cubic SrSnO3 (space group Pm-3m) by PBE (remark: doubtful) -> directionally averaged hole effective mass (harmonic mean) 1.020 m₀
Bi3SbS3Te3 (space group R3m, rhombohedral) by LDA -> directionally averaged hole effective mass (harmonic mean) 0.191 m₀
Li6BiAs (space group P4/mmm, tetragonal) by LDA -> directionally averaged hole effective mass (harmonic mean) 0.255 m₀, polycrystalline shear modulus in the Voigt-Reuss-Hill approximation 32.51 GPa, aggregate Young's modulus Y (VRH) 76.46 GPa, elastic stiffness c11 99.01 GPa, elastic stiffness c12 -10.83 GPa
Na2SnMoO6 (space group R-3, rhombohedral) by PBEsol -> directionally averaged hole effective mass (harmonic mean) 3.078 m₀, polycrystalline shear modulus in the Voigt-Reuss-Hill approximation 47.54 GPa, aggregate Young's modulus Y (VRH) 128.0 GPa, elastic stiffness c11 250.4 GPa, elastic stiffness c12 89.22 GPa
Ba2HfPbO6 (space group I4/m) by PBEsol (remark: doubtful) -> directionally averaged hole effective mass (harmonic mean) 2.533 m₀
Pb6SSe2Te3 (space group C2/m), +2.4% biaxial strain in the (001) plane by PBEsol (remark: doubtful: the gap is so narrow that the bands may be inverted) -> directionally averaged hole effective mass (harmonic mean) 0.115 m₀
W2Se3Te (space group P3m1, trigonal), at 4 GPa by LDA -> directionally averaged hole effective mass (harmonic mean) 0.892 m₀
SnSiO4 (space group F-43m, cubic) by PBE (remark: doubtful) -> directionally averaged hole effective mass (harmonic mean) 2.554 m₀
Mg2H2SiO5 (space group Imm2, orthorhombic) by PBEsol -> directionally averaged hole effective mass (harmonic mean) 5.138 m₀
Mg3CdZn2O6 (space group Pm) by r²SCAN (remark: doubtful) -> directionally averaged hole effective mass (harmonic mean) 0.887 m₀
LaHfNO2 (space group Pmma, orthorhombic), using the LaTiNO2 cell parameters by PBEsol -> directionally averaged hole effective mass (harmonic mean) 0.479 m₀
K4BePAs (space group R3m, rhombohedral), shear strain of +1.12% between the [1-100] and [0001] directions by RPBE+D3 (remark: doubtful) -> directionally averaged hole effective mass (harmonic mean) 2.850 m₀